stannous oxide (SnO), atomically thin sheet, -1% uniaxial strain along the shortest lattice vector
functional: PBEsol
electron affinity: 2.52 eV

manganese diiodide (MnI$_2$), atomically thin sheet, -1% uniaxial strain along the shortest lattice vector
functional: PBE
electron affinity: 4.07 eV

lithium aluminum chloride (LiAlCl$_4$), atomically thin sheet
functional: r²SCAN
electron affinity: 2.63 eV

HfZrS2Se2, sheet, -1% biaxial strain in its plane
functional: revPBE
electron affinity: 5.18 eV

MoW$_2$S$_6$, atomically thin sheet
functional: PBEsol
electron affinity: 3.95 eV

Ga$_2$In$_2$S$_3$Te, atomically thin sheet
functional: PBEsol
electron affinity: 4.10 eV

tin(IV) sulfide (SnS$_2$), atomically thin sheet, -1.6% uniaxial strain along the shortest lattice vector
functional: HSE06@PBE
electron affinity: 5.02 eV

SnS, sheet, +0.8% uniaxial strain along a shortest lattice vector
functional: PBEsol
electron affinity: 3.23 eV

SbNbC2, sheet, on the lattice of SbVC2
functional: PBEsol
remark: doubtful
electron affinity: 5.39 eV

BiSbSe$_3$, atomically thin sheet
functional: PBEsol
remark: doubtful
electron affinity: 5.19 eV

AlGaO$_3$, atomically thin sheet
functional: HSEsol
remark: doubtful
electron affinity: 6.72 eV

WMoTe4, sheet
functional: LDA
electron affinity: 3.85 eV

platinum diselenide (PtSe$_2$), atomically thin sheet
functional: revPBE
electron affinity: 4.36 eV

In$_4$TeS$_3$, atomically thin sheet, biaxially strained in plane by +3%
functional: HSEsol
remark: doubtful
electron affinity: 3.77 eV

WSSe, atomically thin sheet
functional: HSE06
remark: doubtful
electron affinity: 3.49 eV

PbZnTe2, sheet
functional: revPBE+D3(BJ)
remark: doubtful
electron affinity: 3.79 eV

HfSnS2Se2, sheet
functional: HSE06
electron affinity: 6.11 eV

Na$_2$H$_6$SnS$_6$, atomically thin sheet
functional: r²SCAN
electron affinity: 2.74 eV

hafnium dioxide (HfO$_2$), atomically thin sheet, biaxially strained in plane by -1.2%
functional: PBE
electron affinity: 3.11 eV

GaAl$_2$In$_3$Se$_6$, atomically thin sheet, biaxially strained in plane by +2.25%
functional: WC
remark: doubtful
electron affinity: 4.58 eV

HfSnS4, sheet
functional: PW91
electron affinity: 6.26 eV

Mg$_2$ClBr$_3$, atomically thin sheet
functional: PBEsol
electron affinity: 2.14 eV

BiSbTe3, sheet
functional: r²SCAN+D3(BJ)
remark: doubtful
electron affinity: 4.28 eV

MoWS$_4$, atomically thin sheet, +3% in-plane uniaxial strain perpendicular to the shortest lattice vector, other dimensions fixed
functional: vdW-DF
electron affinity: 4.58 eV

Ge$_2$SSe, atomically thin sheet, biaxially strained in plane by +1%
functional: PBEsol
electron affinity: 3.43 eV

V$_2$Sn$_3$O$_8$, atomically thin sheet, biaxially strained in plane by +3.6%
functional: PBE
electron affinity: 3.49 eV

SnSiSSe$_3$, atomically thin sheet, at the lattice parameters of SnGeSSe$_3$
functional: PW91
remark: doubtful
electron affinity: 5.85 eV

Bi2AsSb3Se4Te5, sheet
functional: r²SCAN+D4
remark: doubtful
electron affinity: 4.29 eV

MoWSe$_4$, atomically thin sheet
functional: PBE
electron affinity: 3.77 eV

HfZrS4, sheet
functional: optB86b-vdW
electron affinity: 5.37 eV

Ga$_2$SeS, atomically thin sheet
functional: PBEsol
remark: doubtful
electron affinity: 3.94 eV

BiTeCl, sheet, +1.6% uniaxial strain along a shortest lattice vector
functional: PBEsol
remark: doubtful
electron affinity: 4.18 eV